Computed values

compound, space group, system, functional, remark, result
Mg4TeSeCl4, C2/m, -, HSE06+D3(BJ), -, calculated band gap 2.54 eV
SnS2, P42/nmc, -, rVV10, -, shear modulus (Hill average) 14.01 GPa; Young's modulus (Hill average) 36.55 GPa; elastic constant C11 93.69 GPa; elastic constant C12 8.01 GPa; elastic constant C13 21.02 GPa; elastic constant C33 28.81 GPa
InGa3Al4Se8, P3m1, -, GAM, -, calculated widest gap near the Fermi level 1.077 eV; calculated gap between filled and empty levels 1.077 eV
perovskite YGaO3, Pnma, "substitutional Ti on the Y site, 1 of 8 replaced", PBEsol, doubtful, calculated widest gap near the Fermi level 3.484 eV